HSE06 on r2SCAN geometries gives rhombohedral InGaZnO4 (R3m) with P substituting for 11.1% of the Zn (1.4×10²¹ dopants per cm³) (crystal with separate Ga and Zn layers, neutral dopants in a periodic supercell, undoped r2SCAN lattice parameters, Cs site symmetry, without SOC) (remark: not checked against measurements; the host is distorted throughout the cell; another form is close in energy, and other methods may prefer it; the valence band edge is ill-defined) a theoretical average energy of the P p in-gap band measured from the valence-band maximum of 1.61 eV, a theoretical bottom of the P p level in the gap, above the valence band edge of 1.59 eV, a theoretical top of the in-gap P p band, measured from the valence band maximum of 1.64 eV, an occupancy f of the P-p gap level of 100 % and a P character of the P p-like in-gap state of 34 %.